DFT results

Compound & Case & Method & Result \\
\hline
wurtzite GaN & complex formed by a substitutional Ca impurity at the Ga site and a substitutional As impurity at the N site, charge 0, spin 1/2, about C3v symmetry, nucleus: Ga with 3 N at 1.91 to 1.95 Å and 1 As at 2.28 Å, 2.28 Å from the atom with the most spin, mean of 3 alike & DD-PBE0 on HSE06 geometries & CQ(⁶⁹Ga) 19.6 MHz; Voronoi atomic spin population ρ 0.009 electrons \\
monoclinic Ga2O3 & substitutional Hg impurity at the Ga site, charge 0, spin 1/2, on the Ga site with 6 O at a mean 2.00 Å, about C1 symmetry, nucleus: Ga with 4 O at 1.83 to 1.85 Å, 3.32 Å from the atom with the most spin & DFT-HSE06 & CQ(⁶⁹Ga) 14.0 MHz; η_EFG 0.51; Voronoi atomic spin population ρ 0.000 electrons; s-projected spin magnetization within the atom's PAW sphere -0.002 electrons; p-projected spin magnetization within the atom's PAW sphere -0.001 electrons; d-orbital spin population in the atom's PAW sphere 0.002 electrons \\